Computed values

PBE predicts that NbTaAsP in Pmm2, no. 25 ((001) plane strained biaxially by +1.5%) has a volume per atom of 17 Å3/atom.
PBEsol gives BeAgAs in P63/mmc, no. 194 a volume per atom of 16 Å3/atom.